Calculated properties

A primary knock-on antimony atom in Ga1 Sb1 [F-43m] (primary knock-on atom with 4 bonds to Ga, given 15.7 eV of kinetic energy roughly 3° from [110], 33° from head-on with a bonded neighbor, aimed 0.2 Å wide of the Sb atom 4.3 Å ahead, one 144-atom simulation at 0 K) was studied in r2SCAN meta-GGA (remark: not checked against measurements), where its trajectory's peak potential energy above that of the defect-free crystal equals 12.93 eV.

A primary knock-on tungsten atom in S2 W1 (2H polytype, 6 S bonds, 150-atom cell, 0 K, lattice relaxed with r2SCAN+rVV10, recoil direction [-1 0.73 0.27 -0.02], 55° from a bond, straight path passing 0.8 Å from the W atom 3.1 Å ahead, single trajectory, initial kinetic energy 51.4 eV) was studied in PBEsol on r2SCAN geometries (remark: not checked against measurements), where its trajectory's peak potential energy above that of the defect-free crystal equals 37.00 eV.